First-principles data

Compound	Space group	System	Theory	Remark	Result
IGZO (InGaZnO4)	P2/m	vacancy on the gallium sublattice neighboring indium-site hafnium (VGa–HfIn), cations ordered, In site, first shell of 6 O with mean distance 2.19 Å, m_tot = 3 μB at q = +3 and 2 μB at q = +2	DFT-HSE06	the same atoms are lower as another defect; the spin is unsure	mass-weighted displacement ΔQ between the charge states (+3/+2) 3.54 amu^½ Å; largest displacement of an atom between the charge states (+3/+2) 0.26 Å
wurtzite zinc(II) oxide	No. 186	Zn-site Tc, net spin moment: 3 μB for charge +2, 4 μB for charge +1, metastable defect configuration for charge +2	DD-r2SCAN	-	mass-weighted displacement ΔQ between the charge states (+2/+1) 2.46 amu^½ Å; largest displacement of an atom between the charge states (+2/+1) 0.22 Å
α-aluminum oxide	-	aluminum-site cobalt (CoAl), M_tot = 1 μ_B at q = +1, M_tot = 0 μ_B at q = 0	HISS	-	mass-weighted displacement ΔQ between the charge states (+1/0) 0.82 amu^½ Å; largest displacement of an atom between the charge states (+1/0) 0.06 Å
bixbyite In2O3	Ia-3	Se on O's site, net spin 0 μB at charge +4 and 1 μB at charge +3	DD-r2SCAN	it has rearranged away from the named sites; one charge is never the lowest (negative U)	mass-weighted displacement ΔQ between the charge states (+4/+3) 5.26 amu^½ Å; largest displacement of an atom between the charge states (+4/+3) 0.39 Å
baddeleyite-type hafnia	-	vacancy on the oxygen sublattice neighboring hafnium-site calcium (VO–CaHf), O sublattice position coordinated by 3 Hf atoms, mean separation 2.08 Å, total spin magnetization 1 μB (charge state +1), 0 μB (charge state 0)	HISS	one charge is never the lowest (negative U)	mass-weighted displacement ΔQ between the charge states (+1/0) 3.31 amu^½ Å; largest displacement of an atom between the charge states (+1/0) 0.23 Å
an As vacancy near the interface of Al2O3 on As-terminated In0.5Ga0.5As(001)	-	9.7 Å into the In0.5Ga0.5As from interface 1, the upper As-terminated (001) face of In0.5Ga0.5As against Al2O3, at a site bonded to 2 Ga + 2 In	DFT-HSE06	one site in one model; one charge is only metastable; the defect moves or rebonds away from this site; not converged with the cell's size; this method missed its lab check; includes rebonding	mass-weighted displacement ΔQ between the charge states (-1/-3) 13.1 amu^½ Å
rutile titania	P4_2/mnm	titanium-site yttrium (YTi), M_tot = 1 μ_B at q = 0, M_tot = 0 μ_B at q = -1	HISS	depends on the cell's size	mass-weighted displacement ΔQ between the charge states (0/-1) 2.77 amu^½ Å; largest displacement of an atom between the charge states (0/-1) 0.19 Å
antiferrodistortive STO	-	titanium-site molybdenum (MoTi), M_tot = 0 μ_B at q = +2, M_tot = 1 μ_B at q = +1	DD-r2SCAN	depends on the cell's size; may include a distortion of the host itself	mass-weighted displacement ΔQ between the charge states (+2/+1) 2.13 amu^½ Å; largest displacement of an atom between the charge states (+2/+1) 0.10 Å